We ran HSE06 ΔSCF on r2SCAN+rVV10 geometries on an O atom (bonded to H and C, and to Hf of the surface; donating an H bond to O) of intact adsorbed MeOH on bare amorphous HfO2 (coverage 0.84 per nm²) (remark: not checked against measurements; one small patch, and a learned potential made the glass; at best metastable, as a reacted form is lower) and found that its O 1s CLS (ref. O bonded to H and C in MeOH gas) is -0.20 eV.